First-principles data

Within r2SCAN, La3 Pd1 Ru2 in P4/mmm (remark: metallic, and in good metals electrons carry most of the heat) is found to have a ratio of bulk modulus to shear modulus of 4.53, a longitudinal wave speed cL of 3.60 km/s, a transverse speed of sound of 1.49 km/s, an average sound speed v_avg of 1.68 km/s, a Debye temperature TD of 176 K and a minimal lattice thermal conductivity (k_min) of 0.45 W/(m K).